Simulation summary

ceria (CeO2) in Fm-3m, interstitial Fe / HSE06 / minimum Fe–O interatomic distance in charge state +6 1.80 Å / minimum Fe–O interatomic distance in charge state +5 1.81 Å / minimum Fe–O interatomic distance in charge state +4 1.82 Å / minimum Fe–O interatomic distance in charge state +3 1.91 Å / minimum Fe–O interatomic distance in charge state +2 2.26 Å / minimum Fe–O interatomic distance in charge state +1 2.30 Å
ferroelectric LiNbO3 in R3c, interstitial Fe / DD-RSH-CAM (remark: this charge state isn't settled) / minimum Fe–O interatomic distance in charge state +6 1.91 Å / minimum Fe–O interatomic distance in charge state +5 1.93 Å / minimum Fe–O interatomic distance in charge state -2 2.08 Å